Compound; Space group; System; Method; Remark; Unrelaxed separation energy at an opening displacement of 0.25 Å [J/m2]; Unrelaxed separation energy at an opening displacement of 0.45 Å [J/m2]; Unrelaxed separation energy at an opening displacement of 0.61 Å [J/m2]; Unrelaxed separation energy at an opening displacement of 0.65 Å [J/m2]; Unrelaxed separation energy at an opening displacement of 0.9 Å [J/m2]; Unrelaxed separation energy at an opening displacement of 1.4 Å [J/m2]
cubic Mo; Im3̄m; (100) cleavage through a layer of substitutional Li on Mo sites, lithium sheet concentration 2.52/nm², equivalent to 1 in every 4 primitive planar cells, neutral supercell, split at an interlayer distance of 1.58 Å; r²SCAN; r2SCAN probably overstates the clean faces' magnetism; 0.382; 1.024; 1.620; 1.771; 2.682; 4.130